At the HSE level, an O vacancy near the interface of amorphous La2O3 on amorphous HfO2 (3.5 Å into the amorphous La2O3 from interface 1, at a site bonded to 4 La) (remark: one site in one model; this method missed its lab check) shows an isotropic La-139 hyperfine coupling of the atom with the most spin (charge state -1) of 302.4 MHz.